DFT results

With RPBE//r2SCAN+rVV10, we obtain for the reaction O-Ta(NMe2)2(OH)2* + H2O → O-Ta(NMe2)(OH)3* + HNMe2 (co-reactant's ligand exchange; following O-H* + Ta(NMe2)5 → O-Ta(NMe2)4* + HNMe2 and then O-Ta(NMe2)4* + H2O → O-Ta(NMe2)3(OH)* + HNMe2 and then O-Ta(NMe2)3(OH)* + H2O → O-Ta(NMe2)2(OH)2* + HNMe2; the grafted Ta is bonded to one O and one OH of the surface) on α-cristobalite SiO2(101) with 4.9 single silanols per nm² (1.63 nm² cell) (remark: r2SCAN+rVV10 missed its lab check on barriers) an activation energy from the adsorbed state of 0.46 eV, a TS energy relative to isolated reactants of 0.21 eV, a ΔE‡_rev (adsorbed products → TS) of 1.19 eV and a maximum rise in energy from any state to a later one on the full reaction and desorption profile of 0.60 eV.